DFT results

GaF3(01-12) at its sixfold site, top Ga atom (originally bonded to 6 F) carrying 3 acac (the surface has 3 F fewer), 2.01 nm² cell / r2SCAN+rVV10 (remark: a state may be metastable) / Bader atomic charge of Ga: 2.10 e / Q_Bader(ligands, total): -1.63 e / Δz of the Ga atom (positive outward): 1.65 Å / shortest Ga-surface bond distance, d_min: 1.92 Å / number of bonds still linking the Ga atom to the surface: 2